formula; symmetry; experiment; functional; refractive index (RI); n_max − n_min
tetragonal tungsten oxytribromide; P42/mnm; -; r2SCAN, of the electrons alone, at long wavelengths; 2.386; 0.562
monoclinic BaCaMg4Bi4; P2/m; -; r2SCAN, of the electrons alone; 3.275; 0.025
orthorhombic calcium sulfate; I222; "CaSO4 (anhydrite): refractive index = 1.57 (at 589 nm, birefringent, single value); CaSO4 (anhydrite, Cmcm): size of the birefringence = 0.045 (at 589 nm)"; r2SCAN, of the electrons alone, at long wavelengths; 1.557; 0.065
tetragonal Cs4MoRe2O12; I-42d; -; r2SCAN, of the electrons alone, at long wavelengths; 1.563; 0.007